Simulation summary

formula & space group & case & theory & result \\
\hline
Cu$_2$HgS$_2$SiTe$_2$ & No. 42 & - & r2SCAN & calculated smallest direct gap 0.188 eV \\
As$_2$CdK$_2$Zn & No. 115 & - & M06-SX & calculated smallest direct gap 0.817 eV \\
gamma-O$_2$Se & - & -3% biaxial strain in the (001) plane & HSEsol & calculated smallest direct gap 5.379 eV \\
Ba$_4$Bi$_2$S & No. 139 & - & HSE06 & calculated smallest direct gap 0.978 eV; hole mass (harmonic mean over directions) 0.369 m_e \\